HfO2 [Pca21], F on O's site next to Ti on Hf's site, charge -1, spin 1, on the O site with 3 Hf at a mean 2.10 Å, about C1 symmetry, nucleus: O with 3 Hf at 2.10 to 2.16 Å and 1 Ti at 2.19 Å, 2.19 Å from the atom with the most spin by DD-PBE0 on HSE06 geometries (remark: the electron may be partly the host's own; the sign means little, as η is near 1) => ¹⁷O quadrupolar coupling constant C_Q -1.12 MHz